{"compound": "MoGeSi", "space_group": "P4/nmm", "method": "r²SCAN", "energy above the convex hull of competing phases [meV atom⁻¹]": -6, "density of states at the Fermi level [per eV per atom]": 0.12}